Computed values

Cl6 Cu1 Sr2 [P2₁/c, no. 14], at T = 300 K by r²SCAN+rVV10 => cutoff frequency for 50% of the phonon heat transport in 100 nm grains 36 cm^-1, cutoff frequency for 90% of the phonon heat transport in 100 nm grains 111 cm^-1
YNi2SbO6 [R3] by r²SCAN+U (remark: without LO-TO splitting) => top zone-centre optical mode 688 cm^-1
Ba2 Fe2 O13 Ti4 [C2/m, no. 12] by r²SCAN+U => Ba-projected ⟨ωph⟩ 95 cm^-1, Fe-projected ⟨ωph⟩ 251 cm^-1, Ti-projected ⟨ωph⟩ 320 cm^-1, O-projected ⟨ωph⟩ 417 cm^-1
Sc2SbTe [P63/mmc] by r²SCAN+rVV10 (remark: without LO-TO splitting) => top zone-centre optical mode 233 cm^-1